According to r²SCAN, bixbyite indium(III) oxide has a net moment of 0.00 μB/atom.

At the r²SCAN level, BaTi$_2$Se$_5$ (space group Cm) shows a net moment of 0.00 μB/atom.

According to r2SCAN+U, CoPdTiO6 (space group P2/c) has a net moment of 0.00 μB/atom.

According to r2SCAN+rVV10, Fe$_2$PdS$_4$ (space group Imma) has a net moment of 0.12 μB/atom.